First-principles data

r²SCAN gives an extra La atom in borosilicate glass with four B to 15 Si (charge +3, Fermi level at mid-gap, mean over cells' lowest sites) (remark: not checked against measurements; the glass is a bond-switching model) a heat of solution relative to bulk La of 0.61 eV and a solution energy relative to an isolated La atom of -3.32 eV.
B3LYP-D4/C-PCM predicts that Si–C bond breaking by HF2⁻ ions in aqueous solution for Si(OH)3–CH2F, a cluster model of an unexposed or plasma-treated low-k dielectric film (associative pathway, 3 additional explicit waters, etchant concentration 1 mol/L) (remark: this method missed its lab check; B3LYP-D4 and ωB97M-V disagree, so the saddle may be misplaced) has an increase in Gibbs energy at 25 °C across the pair of points setting the barrier in ωB97M-V of 161.7 kJ/mol.